Calculated properties

formula & space group & system & method & remark & result \\
\hline
LaIrAl3 & I4mm & Zr substituting for La, 1 in 5 & AM05+U & - & density of states within about 0.4 eV of the Fermi level 0.570 states/eV per atom \\
LaMoN$_{2}$ & P4/mmm & - & HSE06 & - & density of states within about 0.4 eV of the Fermi level 0.263 states/eV per atom; shear modulus (Hill average) 126.6 GPa; Young's modulus (Hill average) 313.4 GPa; Poisson's ratio (Hill average) 0.238; longitudinal speed of sound in a polycrystal 6.908 km/s; transverse speed of sound in a polycrystal 4.052 km/s \\
Ag$_{3}$GeS$_{4}$ & Pmn2$_{1}$ & - & HSE06 & - & density of states within about 0.4 eV of the Fermi level 0.508 states/eV per atom \\
Cu3SbSe4 & I-42m & In substituting for Sb, 1 in 4 & AM05 & - & density of states within about 0.4 eV of the Fermi level 0.429 states/eV per atom \\
δ-Ni$_{2}$Si & - & - & r2SCAN-L & - & density of states within about 0.4 eV of the Fermi level 0.415 states/eV per atom \\
Sr$_{2}$In$_{7}$Ge & P-4m2 & - & SG4 & - & density of states within about 0.4 eV of the Fermi level 0.355 states/eV per atom \\
Ag$_{10}$In$_{3}$SnSb$_{2}$ & Pm & neutral $\mathrm{In_{Ag}}$ defect (site 3 of 10), 32-atom host supercell & HSE06 & - & density of states within about 0.4 eV of the Fermi level 0.266 states/eV per atom \\
La$_{2}$ZnN$_{2}$ & I4/mmm & - & r2SCAN+SOC & - & density of states within about 0.4 eV of the Fermi level 0.326 states/eV per atom \\
Ba$_{7}$SrIr$_{2}$S$_{12}$ & R32 & - & GGA-PBEsol & doubtful: the average over energy may be far from the value at the Fermi level itself, and can even change the other way & density of states within about 0.4 eV of the Fermi level 0.559 states/eV per atom \\
Ta$_{3}$NiS$_{6}$ & P6$_{3}$22 & neutral $\mathrm{Va_{Ta}}$ defect (site 1 of 2), 40-atom host supercell & HSE06 & - & density of states within about 0.4 eV of the Fermi level 0.208 states/eV per atom; spin polarisation near the Fermi level 22.01 %; net spin moment of the cell 6.461 μB; largest spin moment on one atom 1.453 μB \\
Pu$_{2}$Ir$_{3}$Rh$_{3}$B$_{4}$ & P6/mmm & - & r²SCAN & - & density of states within about 0.4 eV of the Fermi level 0.582 states/eV per atom; spin polarisation near the Fermi level 59.25 %; largest spin moment on one atom 5.363 μB \\
Ca5SbP2 & I4/mcm & - & r2SCAN+D3(BJ) & - & density of states within about 0.4 eV of the Fermi level 0.272 states/eV per atom \\
VW$_{2}$CN$_{2}$ & P-6m2 & neutral $\mathrm{Va_{V}}$ defect, 24-atom host supercell & HSE06 & - & density of states within about 0.4 eV of the Fermi level 0.216 states/eV per atom \\
MgAu$_{5}$Ag$_{2}$ & C2/m & - & r²SCAN & - & density of states within about 0.4 eV of the Fermi level 0.272 states/eV per atom \\
InGa$_{3}$N$_{2}$As$_{2}$ & Pm & neutral $\mathrm{As_{N}}$ defect (next to 3 Ga and 1 In), 32-atom host supercell & r2SCAN+SOC & - & density of states within about 0.4 eV of the Fermi level 0.064 states/eV per atom \\
Sc$_{3}$MoN$_{4}$ & P2/c & neutral $\mathrm{Va_{Sc}}$ defect (site 2 of 3), 32-atom host supercell & TM & - & density of states within about 0.4 eV of the Fermi level 0.221 states/eV per atom \\
WTlOBr$_{4}$ & C2/m & - & BEEF-vdW & - & density of states within about 0.4 eV of the Fermi level 0.584 states/eV per atom \\
Ti$_{2}$NiAl$_{3}$ & P6$_{3}$/mmc & - & GGA-PBEsol & - & density of states within about 0.4 eV of the Fermi level 0.926 states/eV per atom; spin polarisation near the Fermi level -7.08 %; shear modulus (Hill average) 95.31 GPa; Young's modulus (Hill average) 230.9 GPa; elastic constant C11 257.2 GPa; elastic constant C12 57.05 GPa \\
La$_{6}$Te$_{3}$SeS$_{2}$ & C2/m & - & EV93 & - & density of states within about 0.4 eV of the Fermi level 0.574 states/eV per atom \\
Zr$_{3}$Ga$_{5}$ & Cmcm & - & SOGGA & - & density of states within about 0.4 eV of the Fermi level 0.381 states/eV per atom \\
V$_{4}$MoCr$_{3}$ & Pmmm & neutral $\mathrm{Cr_{Mo}}$ defect, 32-atom host supercell & r²SCAN & - & density of states within about 0.4 eV of the Fermi level 0.993 states/eV per atom \\
Pt$_{3}$Ag$_{2}$ & P1 & $\mathrm{Li_{Ag}}$ defect (site 3 of 4), 1 in every 12 substituted & HSE06 & - & density of states within about 0.4 eV of the Fermi level 0.553 states/eV per atom \\
Ge$_{3}$Si$_{7}$C$_{2}$ & P3m1 & - & r²SCAN & - & density of states within about 0.4 eV of the Fermi level 0.079 states/eV per atom \\
β-MoB$_{2}$ & - & $\mathrm{Ni_{Mo}}$ defect, 1 in every 8 substituted & TM & - & density of states within about 0.4 eV of the Fermi level 0.367 states/eV per atom \\